Simulation summary

[PBEsol on r2SCAN+rVV10 geometries] unsupported 6-cation-layer Hf0.5Zr0.5O2 (001) slab cleaved from the monoclinic P21/c phase, planes alternating Hf and Zr, 2×1 in-plane supercell, unpassivated, 2 Ga substituting Hf plus 1 O vacancy per 53 Å² surface cell, dopants in the second cation layer from the lower-vacuum-level face of the undoped film (remark: not checked against measurements; includes a lasting rearrangement of the host): solution energy per Ga, taking up β-Ga2O3 and giving off monoclinic HfO2 = 0.514 eV per Ga, vacuum-level step of the doped film minus that of the undoped film (each as the originally higher-level face minus the other) = -0.49 eV
[one-shot HSE06 on r2SCAN+rVV10 orbitals and geometries] unsupported (110) slab of rutile SnO2 (space group P42/mnm) containing 6 cation layers, (2×1) slab cell, clean, 2 Ga-for-Sn substitution and 1 V_O per 43 Å² surface unit cell, dopants at the slab centre (remark: not checked against measurements): solution energy (taking up β-Ga2O3 and giving off rutile SnO2) = 0.847 eV per Ga
[PBEsol on r2SCAN+rVV10 geometries] a free-standing (101) film of 6 cation layers cut from anatase (I41/amd) TiO2, 2×1 cell, bare, doped with 2 Ga for Ti and 1 O vacancy per 39 Å² cell, dopants in the outermost cation layer (remark: not checked against measurements): solution energy (taking up β-Ga2O3 and giving off rutile TiO2) = 0.609 eV per Ga, change in E_vac(dopant side) − E_vac(far side) due to doping = -0.43 eV